First-principles data

compound  symmetry  case  method  remark  result  experiment
a-InGaZnO4 at a low density of 5.53 g/cm³  -  Ga atom (bonded to 4 O; 3.00 Å from the defect) at an O vacancy holding one H (charge -1; as H on metal; the missing O was bonded to 2 In and 1 Zn; nearest metals Zn at 1.7 Å, In at 1.7 Å, In at 2.3 Å, Zn at 3.2 Å and In at 3.3 Å)  r2SCAN  such values missed their lab check; a learned potential made the glass; metals trap two of the electrons, and in HSE06 such forms are almost never as stable as charge +1  quadrupole coupling C_Q of ⁷¹Ga 21.1 MHz; field-gradient asymmetry η 0.52  -
clean (111) surface of copper  -  reaction Ru(dmbd)(CO)3 → Ru(dmbd)(CO)2* + CO* (Ru(dmbd)(CO)3 = tricarbonyl(2,3-dimethylbutadiene)ruthenium) at a full inhibitor layer of ethanol (bound by EtOH → C2H5O* + ½ H2; 4.7 per nm²), less one molecule per cell,, A = 1.48 nm² per cell  rev-vdW-DF2//r²SCAN+rVV10  not checked against measurements; an unconfirmed saddle; the inhibitors move aside, over an unknown barrier; the top may be a constrained point on the way into the layer  transition-state energy (relative to the separated reactants) 0.38 eV; activation barrier (from the adsorbed state) 0.92 eV  -
methylated amorphous SiO2 (a model of SiOCH), with 2.8 Si-CH3 and 1.4 OH per nm²  -  reaction OH* + EtOH → OEt* + H2O (EtOH = ethanol), 1.45 nm² cell  HSE06-D3(BJ)//r²SCAN+rVV10  not checked against measurements; one patch of a glass that a learned potential made; the slab may have a lower form  reaction energy (from the separated reactants to the adsorbed products) -0.52 eV; reaction energy (from the separated reactants to the separated products) -0.20 eV; desorption energy of the gaseous product 0.31 eV  -
pristine ruthenium (0001) substrate  -  C atom (bonded to N and 2 C) of intact adsorbed aniline, adsorbate coverage of 0.99 per nm²  PBEsol ΔSCF on r²SCAN+rVV10 geometries  its lab check passed, but had no case like this  core-level C 1s binding energy (from the Fermi level, calibrated to one measured line) 285.97 eV  -
V_N near the interface of coherently strained Al0.25Ga0.75N on GaN(0001)  -  d = 1.0 Å into Al0.25Ga0.75N from interface 1, (0001) Ga-face of GaN abutting Al0.25Ga0.75N, NN: 4 Ga  HSE06  one site in one model; a metastable level; this method missed its lab check  vertical level above valence band of GaN (charge +3 to +2) 1.46 eV; relaxation energy after the vertical transition (charge +3 to +2) 0.94 eV; vertical level above valence band of GaN (charge +2 to +3) -0.26 eV; relaxation energy after the vertical transition (charge +2 to +3) 0.77 eV; mass-weighted displacement ΔQ between the charge states (+3/+2) 3.9 amu^½ Å  -
silicon-I  -  B_Si-F_i complex, lowest formation energy configuration for each q  r2SCAN  -  relaxation volume (charge 0) -5.0 Å³; slope of the formation energy with tensile biaxial strain in the (001) plane (charge 0, minimum over orientations) 28 meV/%; slope of the formation energy with tensile biaxial strain in the (001) plane (charge 0, maximum over orientations) 44 meV/%; slope of the formation energy with tensile strain under uniaxial stress along [110] (charge 0, minimum over orientations) -33 meV/%; slope of the formation energy with tensile strain under uniaxial stress along [110] (charge 0, maximum over orientations) 67 meV/%  -
gas-phase reaction BHI2 → BI + HI  -  -  ωB97M-V//PBE0-D3(BJ)  not checked against measurements  reaction enthalpy at 298 K 335.0 kJ/mol  -
α-gallium nitride  -  Fe_Ga-Vac_N complex, charge 0, spin 2, about Cs symmetry, nucleus: N with 3 Ga at 1.92 to 1.95 Å and 1 Fe at 1.99 Å, 1.99 Å from the atom with the most spin  HSE06  -  isotropic ¹⁴N hyperfine coupling a 2.70 MHz; axial ¹⁴N hyperfine coupling b (A∥ = a + 2b) 0.45 MHz; quadrupole coupling eQVzz/h of ¹⁴N -1.01 MHz; field-gradient asymmetry η 0.21; net spin on the atom (in its Voronoi cell) 0.081 electrons; net s spin on the atom (in its PAW sphere) 0.004 electrons  -
F at the coincidence interface of Rh(111) with N-terminated TiN(111)  -  one solute atom per 1.00 nm², matched at 16:13 surface cells, rotated by 13.9°, TiN strained by -0.4% and -0.4%  PBEsol  the same calculation in r2SCAN missed its lab check; an idealized interface, with no sites tried inside the TiN; a lower, rearranged form isn't counted  Rice-Wang change in the work of separation per solute atom (negative if embrittling) (solute on the TiN fracture surface) -3.20 eV  -
a-In–Ga–Zn–O with cation ratio In:Ga:Zn = 2:1:2  -  nearest metal to an H on metal at an O vacancy holding one H (charge +1)  r2SCAN  such values missed their lab check; a learned potential made the glass  size of the quadrupole coupling C_Q of ⁷¹Ga (mean over 6 sites where that is Ga) 16.0 MHz; size of the quadrupole coupling C_Q of ⁷¹Ga (lowest of 6 sites where that is Ga) 7.0 MHz; size of the quadrupole coupling C_Q of ⁷¹Ga (highest of 6 sites where that is Ga) 26.0 MHz; scatter (1σ) of the size of the quadrupole coupling C_Q of ⁷¹Ga (over 6 sites where that is Ga) 6.5 MHz  -
monoclinic hafnium oxide  No. 14  Ti_i center, charge +3, spin 1/2, about C1 symmetry, nucleus: Hf with 7 O at 2.02 to 2.28 Å, 3.44 Å from the atom with the most spin  r²SCAN on HSE06 geometries  hardly checked against measurements for such a metal; the isotropic part lacks core polarization  isotropic ¹⁷⁷Hf hyperfine coupling a 6.13 MHz; axial ¹⁷⁷Hf hyperfine coupling b (A∥ = a + 2b) 0.31 MHz  -
Ta(CH3)3Cl2(a) + H(a) → Ta(CH3)2Cl2(a) + CH4(a) on TaSi2(10-12) (Si-terminated)  -  -  harmonic transition-state theory on optB88-vdW//rev-vdW-DF2  the same calculation in rev-vdW-DF2 missed its lab check on barriers  log10 of the forward rate constant in s⁻¹ (200 °C, per site at unit coverages) 5.4; log10 of the forward rate constant in s⁻¹ (300 °C, per site at unit coverages) 6.9; log10 of the forward rate constant in s⁻¹ (400 °C, per site at unit coverages) 7.9  -
pristine molybdenum (110) substrate  -  Si atom (bonded to 3 Cl and Si; one of 2 alike) of intact adsorbed Si2Cl6, adsorbate coverage of 0.89 per nm²  r²SCAN ΔSCF on r²SCAN+rVV10 geometries  not checked against measurements; at best metastable, as a reacted form is lower  core-level Si 2p3/2 binding-energy shift (relative to Si bonded to 3 Cl and Si in gaseous Si2Cl6, after adding the adsorbate-free surface's work function) -1.96 eV; initial-state part of the Si 2p3/2 shift (relative to Si bonded to 3 Cl and Si in gaseous Si2Cl6, after adding the adsorbate-free surface's work function) 1.08 eV; final-state (screening) part of the Si 2p3/2 shift (relative to Si bonded to 3 Cl and Si in gaseous Si2Cl6, after adding the adsorbate-free surface's work function) -3.04 eV  -
the gas-phase dissociative ionization e⁻ + AlMe2I → AlMeI⁺ + CH3 + 2 e⁻  -  -  PBE0-D3(BJ)//ωB97X-D3(BJ)  not checked against measurements  thermochemical threshold energy at 0 K 10.11 eV  -
the reaction Al(C2H5)Br2* → Al(C2H5)Br* + Br* on Al-terminated γ-TiAl(110)  -  -  RPBE//rev-vdW-DF2  -  activation barrier from the adsorbed reactant 0.09 eV; energy of the transition state relative to the gas-phase reactant -0.84 eV  -
Ti-terminated C49 TiSi2(010) / 3.2 O atoms per nm² / Si2-terminated C49 TiSi2(010) junction  -  bottom-up layer sequence, 0° between close-packed rows  PBEsol + Landauer transport  the same calculation in r2SCAN missed its lab check on sharp joins of pure metals; an idealized interface; may not be converged  specific resistance 10.6 fΩ m²; mean electron reflection probability 70.2 %; Landauer conductance per area 0.06631 ×10¹⁵ S/m²  -
β-Si3N4(0001) with 6.0 NH2 and 6.0 NH per nm²  -  surface N atom (bonded to 2 H and Si, and to Ga of the adsorbate; donating an H bond to N; level with the adsorbate-free surface's top heavy atom) beside the adsorbed product of the step N-H* + GaEt3 → N-GaEt2* + C2H6, coverage 0.67 per nm²  r²SCAN on r²SCAN+rVV10 geometries  the product may have lower forms  Bader charge of N (ground state) -1.60 e; Bader charge of N (with the core hole, counting its charge) -1.45 e  -
the reaction AlH2(N(CH3)3)* → AlH(N(CH3)3)* + H* on Al-terminated RuAl(100)  -  -  rev-vdW-DF2  this method missed its lab check  activation barrier from the adsorbed reactant 0.95 eV  -
the gas-phase reaction MoO2F2 → MoO2F + F  -  -  r²SCAN+rVV10//PBE0-D3(BJ)  -  reaction enthalpy at 298 K 567.6 kJ/mol  -
amorphous In-Ga-Zn oxide (In:Ga:Zn = 5:1:6)  -  O atom (bonded to 3 In and 1 Ga; to 2 In and 1 Ga without the defect; 3.46 Å from the defect) at interstitial H (charge +1; as a hydroxyl; nearest metals Zn at 2.5 Å, In at 2.5 Å, Ga at 2.6 Å, Zn at 2.7 Å and Zn at 3.0 Å)  LAK on r²SCAN geometries  such values missed their lab check; a learned potential made the glass; includes a lasting rearrangement of the glass  quadrupole coupling C_Q of ¹⁷O -3.53 MHz  -
a-In–Ga–Zn–O with cation ratio In:Ga:Zn = 10:1:1  -  Ga atom (bonded to 4 O; 3.49 Å from the defect) at an O vacancy holding two H (charge +2; as one H on metal and a hydroxyl; the missing O was bonded to 2 In, 1 Ga and 1 Zn; nearest metals In at 2.1 Å, Zn at 2.2 Å, In at 2.2 Å, Ga at 2.4 Å and Ga at 3.7 Å)  LAK on r²SCAN geometries  such values missed their lab check; a learned potential made the glass  quadrupole coupling C_Q of ⁷¹Ga -13.5 MHz  -
the Σ13 (510)[001] symmetric tilt grain boundary in fcc Rh  -  -  r2SCAN  -  shortest Rh-Rh distance 2.28 Å  -
Ti2N  P42/mnm  dissolved Co, rich limits set by the pure elements or spontaneous vacancies, ignoring other compounds  PBEsol on r²SCAN geometries  not checked against measurements  equilibrium activation energy of diffusion as an interstitial, from its most stable site (Ti-rich) 1.29 eV; equilibrium activation energy of diffusion as an interstitial, from its most stable site (N-rich) 2.92 eV  -
diamond-cubic Ge  Fd-3m  Au on Ge's site, net spin 1 μB at charge 0 and 0 μB at charge -1  DD-r²SCAN  the spin is unsure  transition level above valence band (0/-1) 0.24 eV; transition level below conduction band (0/-1) 0.46 eV  Ge (Fd-3m): defect level above the valence band = 0.15 eV (for Au, acceptor), defect level below the conduction band = 0.04 eV (for Au, acceptor, fourth Au level)